Calculated properties

Crystal & Symmetry & Case & Functional & Remark & Result \\
\hline
ferroelectric LiNbO3 & - & manganese replacing niobium & DD-RSH-CAM & less sure for a partly filled d or f shell; this method missed its lab check & transition level above valence band (-1/-2) 2.62 eV; transition level below conduction band (-1/-2) 3.57 eV; transition level above valence band (-2/-3) 3.60 eV; transition level below conduction band (-2/-3) 2.60 eV \\
α-TeO2 & P41212, no. 92 & barium replacing tellurium & G₀W₀@r2SCAN + r2SCAN relaxation energies & the host's gap may be too narrow; the carriers probably lie mostly on the host's atoms; not converged with the cell's size; not checked against measurements & transition level above valence band (0/-2) 1.50 eV \\
B-Ta2O5 & C2/c, no. 15 & platinum replacing tantalum & r2SCAN with HSE06 band edges & spin-orbit coupling matters here, and is left out; less sure for a partly filled d or f shell; an unsure finite-size correction; the host's gap is unsure & transition level above valence band (-3/-5) 4.30 eV; transition level below conduction band (-3/-5) 0.44 eV \\
cubic La2O3 & Ia-3 & Nb on La's site, on the 24d site with 6 O neighbours at a mean 2.45 Å & DD-RSH-CAM & less sure for a partly filled d or f shell; r2SCAN misplaces the host's 4f levels; the host's gap may be too wide & transition level above valence band (0/-1) 5.51 eV; transition level below conduction band (0/-1) 0.71 eV; transition level above valence band (-1/-2) 5.77 eV; transition level below conduction band (-1/-2) 0.45 eV \\
Rh atom dissolved interstitially in amorphous AlN & - & mean over cells' lowest sites & r2SCAN+rVV10 on r2SCAN geometries & not checked against measurements; a learned potential made the glass & transition level above valence band (+1/0) 1.02 eV; transition level above valence band (0/-1) 1.28 eV \\
Bi_Mo point defect in suspended monolayer 2H-MoTe2 & - & - & r2SCAN+rVV10 & such values missed their lab check & transition level above valence band (-1/-2) 1.40 eV; transition level below conduction band (-1/-2) -0.23 eV; transition level relative to the vacuum level (-1/-2) -3.67 eV \\
α-quartz SiO2 & - & vacancy–germanium complex (V(O)–Ge(Si)), net spin 0 μB at charge 0 and 1 μB at charge -1 & HSE06 hybrid DFT & the same atoms are lower as another defect & transition level above valence band (0/-1) 6.92 eV; transition level below conduction band (0/-1) 0.90 eV \\
GaN & - & nitrogen–silicon complex (N(i)–Si(Ga)), in its lowest form at each charge & r2SCAN meta-GGA & not checked against measurements & transition level above valence band (+1/0) 1.27 eV; pressure coefficient of the transition level's height above the valence band (+1/0) -4 meV/GPa; pressure coefficient of the transition level's depth below the conduction band (+1/0) 40 meV/GPa \\
Si & - & platinum–aluminum complex (Pt(Si)–Al(Si)), in its lowest form at each charge & DD-r2SCAN & - & transition level above valence band (+1/0) 0.34 eV; pressure coefficient of the transition level's height above the valence band (+1/0) -2 meV/GPa; pressure coefficient of the transition level's depth below the conduction band (+1/0) -15 meV/GPa \\
rutile GeO2 & - & zinc replacing germanium, net spin 3 μB at charge +1 and 2 μB at charge 0 & HISS & this method missed its lab check & transition level above valence band (+1/0) 0.33 eV; transition level below conduction band (+1/0) 4.71 eV \\
W-site Al paired with a neighbouring S vacancy in free-standing ML 2H-WS2 & - & - & HSE06 hybrid DFT & such values missed their lab check & transition level above valence band (-1/-2) 2.50 eV; transition level below conduction band (-1/-2) -0.14 eV; transition level relative to the vacuum level (-1/-2) -3.61 eV \\
α-Al2O3 & - & platinum interstitial defect, net spin 1 μB at charge +1 and 0 μB at charge 0 & r2SCAN meta-GGA & this method missed its lab check & transition level above valence band (+1/0) 3.16 eV; transition level below conduction band (+1/0) 3.99 eV \\
Mo atom dissolved interstitially in amorphous Sc2O3 & - & mean over cells' lowest sites & DD-PBE0 on r2SCAN geometries & not checked against measurements; a learned potential made the glass & transition level above valence band (+6/+5) 1.91 eV; transition level above valence band (+5/+4) 2.60 eV; transition level above valence band (+4/+3) 3.48 eV; transition level above valence band (+3/0) 4.70 eV \\
zinc-blende AlAs & F-43m & Cu on Al's site, in its lowest form at each charge & DD-r2SCAN & not checked against measurements & transition level above valence band (-1/-2) 1.22 eV; pressure coefficient of the transition level's height above the valence band (-1/-2) 9 meV/GPa; pressure coefficient of the transition level's depth below the conduction band (-1/-2) -27 meV/GPa \\
wurtzite AlN & P63mc & B on Al's site next to Ca on Al's site, in its lowest form at each charge & HSE06 hybrid DFT & not checked against measurements & transition level above valence band (0/-1) 1.55 eV; pressure coefficient of the transition level's height above the valence band (0/-1) -12 meV/GPa; pressure coefficient of the transition level's depth below the conduction band (0/-1) 56 meV/GPa \\
Sn atom dissolved interstitially in amorphous ZrO2 & - & mean over cells' lowest sites & r2SCAN meta-GGA & not checked against measurements; a learned potential made the glass & transition level above valence band (+4/+2) 2.25 eV; transition level above valence band (+2/0) 3.36 eV \\
β-Si3N4 & - & germanium–carbon complex (Ge(Si)–C(Si)), in its lowest form at each charge & HSE06 hybrid DFT & its two charges lie on unlike sites or axes; not checked against measurements & transition level above valence band (0/-1) 4.16 eV; pressure coefficient of the transition level's height above the valence band (0/-1) 46 meV/GPa; pressure coefficient of the transition level's depth below the conduction band (0/-1) -32 meV/GPa \\
substrate-free 1L-InSe with one adsorbed Ag atom & - & - & r2SCAN+rVV10 & such values missed their lab check & transition level above valence band (+1/0) 1.54 eV; transition level below conduction band (+1/0) 0.54 eV; transition level relative to the vacuum level (+1/0) -4.73 eV; transition level above valence band (0/-1) 2.14 eV; transition level below conduction band (0/-1) -0.07 eV; transition level relative to the vacuum level (0/-1) -4.12 eV \\
CuAu-I ordered In0.5Ga0.5As & P-4m2, no. 115 & tantalum replacing gallium, an ordered alloy, in its lowest form at each charge & HSE06 hybrid DFT & not checked against measurements & transition level above valence band (+2/+1) 0.15 eV; pressure coefficient of the transition level's height above the valence band (+2/+1) -25 meV/GPa; pressure coefficient of the transition level's depth below the conduction band (+2/+1) 128 meV/GPa \\
HfSiO4 & I41/amd, no. 141 & tantalum replacing silicon & r2SCAN with HSE06 band edges & spin-orbit coupling matters here, and is left out; less sure for a partly filled d or f shell; an unsure finite-size correction; the host's gap may be too narrow; this method missed its lab check & transition level above valence band (-2/-4) 6.32 eV; transition level below conduction band (-2/-4) 0.92 eV \\
HfO2 & Pca21, no. 29 & indium replacing hafnium, net spin 2 μB at charge +1 and 1 μB at charge 0 & HSE06 hybrid DFT & the same atoms are lower as another defect; the host itself traps this carrier about as well & transition level above valence band (+1/0) 0.47 eV; transition level below conduction band (+1/0) 5.61 eV \\
BN & F-43m & C on B's site next to Mg on B's site, in its lowest form at each charge & DD-r2SCAN & not checked against measurements & transition level above valence band (0/-2) 6.03 eV; pressure coefficient of the transition level's height above the valence band (0/-2) 17 meV/GPa; pressure coefficient of the transition level's depth below the conduction band (0/-2) -13 meV/GPa \\
luzonite-type Ga0.75Al0.25As & - & platinum replacing gallium, an ordered alloy & G₀W₀@r2SCAN + r2SCAN relaxation energies & spin-orbit coupling matters here, and is left out; less sure for a partly filled d or f shell; may be too deep; not converged with the cell's size; not checked against measurements & transition level above valence band (+1/0) 0.38 eV \\
anosovite-type Ta3N5 & - & iridium replacing tantalum, on the 8f site with 6 N neighbours at a mean 2.09 Å & HSE06 hybrid DFT & spin-orbit coupling matters here, and is left out; less sure for a partly filled d or f shell & transition level above valence band (+2/0) 0.97 eV; transition level below conduction band (+2/0) 1.31 eV; transition level above valence band (0/-1) 1.01 eV; transition level below conduction band (0/-1) 1.27 eV; transition level above valence band (-1/-2) 1.58 eV; transition level below conduction band (-1/-2) 0.69 eV \\